Computed values

crystal; space group; case; method; remark; result; lab value
TaMoIr2; P4/mmm; -; PBEsol; -; "DOS near EF (about ±0.2 eV) 0.693 states/eV per atom; average Fermi velocity 5.815 10⁵ m/s"; -
Cr2HfCN2; P3m1; -; MACE-MPA-0 (machine-learned potential); -; incompressibility 171 GPa; -
InSbSeTe2; -; sheet; rSCAN; doubtful; VBM depth below vacuum 4.88 eV; -
B1 scandium monosulfide; -; biaxial ε∥ = +1.5%, (110) plane; PBEsol; -; "crystal density 3.673 g/cm³; average nearest-neighbor distance 2.581 angstrom; shortest S–neighbor distance in the first coordination shell 2.581 angstrom; longest center-to-vertex distance in the S coordination polyhedron 2.615 angstrom; out-of-plane strain ε⊥ for the (110) orientation -1.187 %"; unstrained ScS (NaCl type, Fm-3m): density = 3.66 g/cm³ (298 K)
cubic calcium hafnate; -; -; PBE; -; calculated band gap 3.73 eV; -
PbGe2SiO8; P3; -; HSE06@PBE; -; calculated band gap 3.37 eV; -
GeSi7; C2/m; -1.5% biaxial strain in the (010) plane; HSE06@PBE; -; calculated smallest direct gap 1.066 eV; -
monoclinic sodium zinc orthosilicate; Pc, monoclinic; -; HSE06@PBE; -; calculated smallest direct gap 5.326 eV; -